First-principles data

orthorhombic Ti₄CsGe₄Te₄ [Cmmm, no. 65] | r2SCAN | volume 26.0 Å³ per atom
MnFe2O5 [Cmcm] | r2SCAN+U | net magnetization 0.00 μB per atom
trigonal Mg₂La₇N₈ [P-3m1, no. 164] | r2SCAN, with independent particles | extinction coefficient κ of the film at a wavelength of 193 nm 1.36 | film refractive index at 193 nm 2.27
tetragonal Zr₄MgC₅ [I4/m, no. 87] | r2SCAN | bulk modulus 195 GPa
monoclinic HfSc₂MgDy₆S₁₄ [P2/m, no. 10] | r2SCAN+rVV10 | ħω_p (max) 2.67 eV | ratio of the highest to the intermediate plasma energy ħω_p 1.9
La2SnS5 [Pbam], (010) surface | r2SCAN+rVV10 | E_vac − E_VBM 5.93 eV
Fe2CoAs2P4 [Pbca] | r2SCAN | formation energy per atom -0.35 eV/atom
trigonal HgGeTe [P3m1, no. 156] | r2SCAN+rVV10 | a-axis plasma energy ħω_p 3.43 eV | unscreened plasma frequency along b 3.43 eV | plasma frequency along the c axis 4.02 eV | plasma frequency maximized over polarization directions 4.02 eV